Simulation summary

LAK predicts that tetragonal CoCuAl (I4mm) (-0.75% uniaxial strain along [100]) has a DOS within ~0.2 eV of E_F of 0.444 states/eV per atom and a Fermi velocity averaged over the Fermi surface of 4.314 10⁵ m/s.

DFT-r2SCAN gives trigonal Rh3Ni2Cu (P3m1) a DOS within ~0.2 eV of E_F of 1.196 states/eV per atom, a spin polarization ratio near the Fermi energy of -31.22 % and a largest on-site spin moment of 0.945 μ_B.